With PBEsol, we obtain for NbO₄Y (P2₁/c, no. 14) (under biaxial strain of +1.2% in the (001) plane) an energy relative to the unstrained cell of 2.960 meV/atom and a mean in-plane stress, positive in tension of 3.242 GPa. Calculations on GaIn₃P₄ (Amm2, no. 38) (biaxially strained by +1.5% in the (001) plane, cell otherwise fixed) with PET-MAD-S 1.6 (machine-learned potential) yield an energy relative to the unstrained cell of 4.895 meV/atom and a mean in-plane stress, positive in tension of 2.086 GPa. Calculations on GeN₄Sn₂ (P2₁/m, no. 11) ([001] axis strained uniaxially by +2%) with AM05 yield an energy relative to the unstrained cell of 1.908 meV/atom and a uniaxial stress, positive in tension of 2.050 GPa. With PET-OMat-S (machine-learned potential), we obtain for plattnerite (O₂Pb) ([110] axis strained uniaxially by -0.8%) an energy relative to the unstrained cell of 0.494 meV/atom and a uniaxial stress, positive in tension of -1.337 GPa. Calculations on B₂MgO₆Ti (R3̄, no. 148) (under biaxial strain of +1.6% in the (112̄0) plane) with PBE yield an energy relative to the unstrained cell of 3.772 meV/atom and a mean in-plane stress, positive in tension of 4.295 GPa. Calculations on orthorhombic tridymite (O₂Si) (C222₁, no. 20) ([100] axis strained uniaxially by +0.8%) with PBE yield an energy relative to the unstrained cell of 0.189 meV/atom and a uniaxial stress, positive in tension of 0.492 GPa. With PBE, we obtain for ClCu₃S₃Te (R3m, no. 160) (biaxially strained by +1.6% in the (0001) plane, cell otherwise fixed) an energy relative to the unstrained cell of 3.509 meV/atom and a mean in-plane stress, positive in tension of 1.824 GPa. With MACE-MPA-0 (machine-learned potential), we obtain for C₅CrTi₄ (R3̄m, no. 166) (under biaxial strain of -1.5% in the (0001) plane) an energy relative to the unstrained cell of 7.926 meV/atom and a mean in-plane stress, positive in tension of -8.922 GPa. With PBE, we obtain for Al₂GaN₃ (P3m1, no. 156) (under biaxial strain of +2% in the (0001) plane) an energy relative to the unstrained cell of 11.84 meV/atom and a mean in-plane stress, positive in tension of 8.445 GPa. Calculations on GaInP₂ (P3m1, no. 156) (under biaxial strain of -1.6% in the (0001) plane) with PBE yield an energy relative to the unstrained cell of 5.881 meV/atom and a mean in-plane stress, positive in tension of -2.486 GPa. Calculations on In7P5As2 (R3m) (-1.2% uniaxial strain along [0001]) with GFN1-xTB (tight binding) yield an energy relative to the unstrained cell of 0.929 meV/atom and a uniaxial stress, positive in tension of -0.914 GPa. With PBE+D3(BJ), we obtain for CsKO (F4̄3m, no. 216) (under biaxial strain of -0.8% in the (111) plane) an energy relative to the unstrained cell of -0.187 meV/atom and a mean in-plane stress, positive in tension of 0.078 GPa. With PBE, we obtain for Ba₃O₉Ti₂Zr (Pmm2, no. 25) (+2.25% shear deformation between [010] and [100]) (remark: doubtful: the cell may not be fully relaxed) an energy relative to the unstrained cell of 2.246 meV/atom and a shear stress of 2.279 GPa. Calculations on Al₂AsP (P4̄m2, no. 115) ([110] axis strained uniaxially by -0.5%) with PBE yield an energy relative to the unstrained cell of 0.146 meV/atom and a uniaxial stress, positive in tension of -0.392 GPa. With PBE+D3(BJ), we obtain for Ga8Se7S (P3m1) (+1% biaxial strain in the (0001) plane) an energy relative to the unstrained cell of 1.458 meV/atom and a mean in-plane stress, positive in tension of 1.076 GPa. With PBE, we obtain for CuAu-I ordered InGaAs2 (P-4m2) (+1.5% biaxial strain in the (001) plane) an energy relative to the unstrained cell of 2.893 meV/atom and a mean in-plane stress, positive in tension of 1.182 GPa.